PBEsol predicts that monoclinic W₃Ru₂Si₁₀ (C2/m) has a D(E) averaged from about 0.4 eV below to about 0.4 eV above E_F of 0.202 states/eV per atom.
PET-OMat-S (machine-learned potential) predicts that monoclinic Na₂MoO₃ (C2/m) (remark: doubtful: it relaxed to a cell whose proportions differ from the given one's by over 8%) has a volume per atom of 12 A^3/atom.
PBEsol gives hexagonal TiW₃Al₂C₂ (P6̄m2) a ΔH_f of -0.3 eV/atom.
PBE+D3(BJ) predicts that monoclinic Mo₂SSe₂Te (P2₁/m) has a CBM effective mass of 0.61 m_e.